Q: What does r2SCAN+U+rVV10 give for monoclinic MoC3OS2Cl7 in Pc?
A: The hull distance is 121 meV per atom and the D_calc is 2.46 g/cm3.

Task: estimate the r²SCAN result for LaAuOTe in P4/nmm.
Answer: hull distance 105 meV per atom, cohesive energy 5.10 eV atom⁻¹, D_calc 9.01 g/cm3 and E_form (SOC) -1.975 eV atom⁻¹